Simulation summary

Compound & Symmetry & Theory & Remark & Highest zone-center phonon [cm⁻¹] \\
\hline
ordered Mg$_{0.5}$Cd$_{1.5}$Pd & P6/mmm, hexagonal & DFT (PBEsol) & without LO-TO splitting & 250 \\